Computed values

Crystal & Symmetry & System & Theory & E_f [eV atom⁻¹] & experimental value \\
\hline
rhombohedral Ag4CoSc3O8 & R-3m, no. 166 & - & r2SCAN+rVV10 & -2.1 & - \\
HT-TiPtGe & - & - & r2SCAN & -0.8 & - \\
monoclinic Ti2O3F2 & Cm, no. 8 & - & vdW-DF3-opt2 & -3.3 & - \\
rhombohedral NaPbCl3 & R-3, no. 148 & - & r2SCAN+rVV10 & -1.7 & - \\
YbNi2Si2 & I4/mmm & - & r2SCAN & -0.8 & - \\
tetragonal Na4AlGe & P4/nmm, no. 129 & - & r2SCAN & -0.1 & - \\
PdSnS & P213 & - & HSE06 & -0.6 & - \\
triclinic InGa2Se2S & P1, no. 1 & - & r2SCAN+rVV10 & -0.7 & - \\
monoclinic Li2Hg2GeTe5 & C2, no. 5 & - & HSE06 & -0.5 & - \\
orthorhombic PoO2 & Pbcn, no. 60 & - & r2SCAN & -1.1 & PoO2 (cubic, Fm-3m): formation enthalpy -252 kJ/mol (298.15 K) \\
cubic Mo3Sb & Pm-3n, no. 223 & - & PBE & 0.1 & - \\
orthorhombic Th3Cd2C & Pmmm, no. 47 & - & r2SCAN & -0.3 & - \\
tetragonal CsCuICl2 & I4/mcm, no. 140 & - & r2SCAN+rVV10 & -1.2 & - \\
tetragonal TlS & I4/mcm, no. 140 & - & PBE & -0.2 & formation enthalpy -52.72 kJ/mol, or -0.2732 eV/atom (298 K) \\
orthorhombic MoAl3B8 & Cmmm, no. 65 & - & r2SCAN & -0.1 & - \\
orthorhombic TbGaSb2 & C222_1, no. 20 & - & r2SCAN+rVV10 & -0.7 & - \\
Nd2TiO2N2 & P42/ncm & no spin & r2SCAN & -2.6 & - \\
rhombohedral Li5Zn4Si4 & R3m, no. 160 & - & r2SCAN+rVV10 & -0.2 & - \\
orthorhombic Li2ZrS3 & Immm, no. 71 & - & r2SCAN & -1.7 & - \\
orthorhombic Cs3VS4 & Pnma, no. 62 & - & r2SCAN+rVV10 & -1.5 & - \\
RbBiTi2O6 & Amm2 & - & LDA & -2.7 & - \\
orthorhombic WTe2I & Pmmn, no. 59 & - & r2SCAN+rVV10 & -0.1 & - \\
hexagonal Ba2Au4H & P-6m2, no. 187 & - & r2SCAN & -0.7 & - \\
cubic TcH & Fm-3m, no. 225 & - & r2SCAN & 0.0 & - \\